DFT results

CH3CH(CH3)NCHCH3 on Al-terminated NiAl(100); detailed balance with unit sticking on RPBE//rev-vdW-DF2 (remark: the same calculation in rev-vdW-DF2 missed its lab check on binding energies); log10 of the desorption rate constant in s⁻¹ (200 °C): 7.4; log10 of the desorption rate constant in s⁻¹ (300 °C): 9.4; log10 of the desorption rate constant in s⁻¹ (400 °C): 10.7
F adatom on Hf/N-terminated HfN(100); detailed balance with unit sticking on rev-vdW-DF2 (remark: this method missed its lab check on binding energies); log10 of the desorption rate constant in s⁻¹ (200 °C): -52.4; log10 of the desorption rate constant in s⁻¹ (300 °C): -40.7; log10 of the desorption rate constant in s⁻¹ (400 °C): -32.5